Formula	Case	Method	Shortest Ni-Al distance [Å]	Expansion normal to the boundary, relative to the clean one [Å]
Ni at the Σ5 (210)[001] symmetric tilt grain boundary in fcc Al	interstitial, 5.61 solute atoms per nm²	r2SCAN	2.41	0.25